Formula	Symmetry	System	Method	Remark	Result	observed
MgCdHgTe3	Imm2, #44	(010)-oriented surface, d_slab = 6.9 Å	GGA-PBEsol	-	γ_surf 0.29 J m⁻²	-
fcc iridium	-	(001)-oriented surface, d_slab = 7.7 Å	GGA-PBE	-	work function φ 5.60 eV	work function = 5.67 eV (fcc, single crystal, (001) face)
vanadium disilicide (VSi2)	-	(0001) surface slab, t ≈ 11 Å, outermost V atoms replaced with Mo	GGA-PBEsol	doubtful	electronic density of states near the Fermi level (within about 0.2 eV) 0.584 states/eV per atom	-
tetragonal zirconium oxide	-	neutral native zirconium interstitial, 24-atom simulation cell	GGA-PBE	-	computed widest gap in the density of states around E_F 1.962 eV; computed ε(lowest unoccupied) − ε(highest occupied) 1.190 eV	undoped ZrO2 (tetragonal, P42/nmc): band gap = 5.8 eV
ScInAl2O6	P-3m1, #164	(10-10)-oriented surface, d_slab = 8.4 Å	GGA-PBEsol	-	average nearest-neighbor distance 1.895 Å; film thickness measured between the outermost atomic centers 7.671 Å; shortest nearest-neighbor distance 1.758 Å	-
LiSbTe2	P-3m1, #164	(10-10)-oriented surface, d_slab = 3.7 Å	optB88-vdW	-	computed electronic band gap 0.00 eV	-
hcp titanium	-	substitutional vanadium impurity, substitution level 1/36	GGA-PBEsol	-	substitution energy 0.54 eV	-
In2SeS	-	tellurium-for-selenium substitution in a sheet, substitution level 1/9	HSEsol	doubtful	conduction band minimum below the vacuum level 4.20 eV	-
HfMoC	P3m1, #156	boron-for-carbon substitution, substitution level 1/9	GGA-PBE	-	lattice parameter a 3.140 Å; unit cell dimension c 5.011 Å; average distance from the impurity site to the 6 nearest atoms 2.253 Å; change in cell volume per atom 0.489 %	-
TiNiSi2	Pmmn, #59	(001)-oriented surface, d_slab = 14.5 Å	PW91	-	work function φ 3.60 eV	-
TiVSiGe	Cm	-	PET-OMat-S (machine-learned potential)	-	cell volume per atom 14.8 Å³ per atom	-
alpha-quartz GeO2	P3121	(0001) surface, 7.7 Å film	r2SCAN meta-GGA	doubtful: it includes the strain energy of another functional's geometry	γ_surf 0.92 J m⁻²	-
AuAg3	P63/mmc, #194	-	revPBE	-	electronic density of states near the Fermi level (within about 0.2 eV) 0.295 states/eV per atom	-
Al5PAs3Sb	Cm	-	r2SCAN meta-GGA	-	computed direct gap E_g,dir 1.134 eV	-
Ba6N2AsP	Fm-3m, #225	-	PET-OMAD-S+D3(BJ) (machine-learned potential)	-	Hill-averaged shear modulus G_H 32.49 GPa; Young's modulus (Voigt–Reuss–Hill average) 79.82 GPa; highest Gamma-point phonon wavenumber of the calculated cell 429.9 cm⁻¹; Hill-averaged Poisson ratio 0.229; longitudinal acoustic velocity (polycrystalline average) 4.120 km s⁻¹; shear sound speed (polycrystalline) 2.444 km s⁻¹	-
aluminum orthophosphate (AlPO4)	P21, #4	(001)-oriented surface, d_slab = 4.5 Å	HSE06 hybrid DFT	-	VBM depth below vacuum 9.63 eV	-
B2 RuGa	Pm-3m	-	GGA-PBE	-	electronic density of states near the Fermi level (within about 0.4 eV) 0.809 states/eV per atom	-
Cd2HgZn3Se3Te3	P31m, #157	-	Stillinger-Weber (force field)	-	cell volume per atom 27.8 Å³ per atom	-
ThCu2	P6/mmm, #191	-	GGA-PBEsol	-	electronic density of states near the Fermi level (within about 0.4 eV) 0.715 states/eV per atom; Hill-averaged shear modulus G_H 37.30 GPa; Young's modulus (Voigt–Reuss–Hill average) 100.3 GPa; second-order elastic constant C11 179.7 GPa; second-order elastic constant C12 96.72 GPa; second-order elastic constant C13 79.77 GPa	-
titanium(IV) sulfide (TiS2)	-	vanadium-for-titanium substitution in a sheet, substitution level 1/12	DFT-LDA	doubtful: the moment doesn't fit the electron count, so bands are partly filled on this k-mesh	total spin moment per cell 0.656 μB; largest on-site spin moment 0.354 μB	-
SnSiC2	P63mc, #186	(11-20)-oriented surface, d_slab = 8.4 Å	GGA-PBE	-	conduction band minimum below the vacuum level 4.60 eV	-
CSi4	C2/m	neutral C-on-Si antisite (site 2 of 4), 30-atom cell	r2SCAN meta-GGA	-	electronic density of states near the Fermi level (within about 0.4 eV) 0.064 states/eV per atom	-
indium(III) arsenide (InAs)	-	(10-10) surface slab, roughly 8 angstroms thick	PW91	-	computed electronic band gap 0.77 eV	-
Sc3AlN4	R-3m	-	DFT-LDA	doubtful: it includes the strain energy of another functional's geometry	formation enthalpy -2.33 eV/atom	-